Calculations on the reaction [C4H9S]* + CCTBA → [C4H9S]Co2(CO)5(C6H10)* + CO (CCTBA = dicobalt hexacarbonyl tert-butylacetylene) at a full inhibitor layer of butanethiol (bound by BuSH → C4H9S* + ½ H2; 5.6 per nm²) on clean (100)-oriented TiN surface (1.78 nm² supercell) with r²SCAN+rVV10 (remark: not checked against measurements; from a constrained structure, not a true saddle; the reference layer relaxed to a lower form) yield a ΔETS (vs. separated reactants) of 5.66 eV.
Calculations on the reaction Hf(NMe2)4 → C8H23HfN4* + H* (by C-H scission, on the surface's metal atoms; Hf(NMe2)4 = tetrakis(dimethylamido)hafnium) at a full inhibitor layer of aniline (bound by aniline → C6H6N* + ½ H2; 3.5 per nm²) on W(110), with half a layer of O in threefold hollows (2×1) (1.70 nm² cell) with optB88-vdW//r²SCAN+rVV10 (remark: not checked against measurements) yield a ΔETS (vs. separated reactants) of 0.89 eV, a transition-state energy relative to the adsorbed state of 1.70 eV and a ΔETS, inhibited minus uninhibited surface, each at its best site of 3.07 eV.